Computed values

compound; symmetry; functional; ΔEf [eV per atom]
CoPdCl6; R-3, #148; r²SCAN+U; -0.64